Calculated properties

compound & method & result \\
\hline
Fm-3m ThO2(111) on P63/mmc MoTe2(0001), fit 2 & r2SCAN+rVV10 & work of separation (WoS) 0.392 J/m^2; shortest interatomic distance across the interface 3.14 angstrom; interface dipole potential -0.0923 eV \\
face-centered cubic Rh (100) on a cubic LuS (100) substrate & r2SCAN+rVV10 & work of separation (WoS) 3.71 J/m^2; shortest interatomic distance across the interface 2.87 angstrom; ΔΦ (Rh relative to LuS) 2.78 eV \\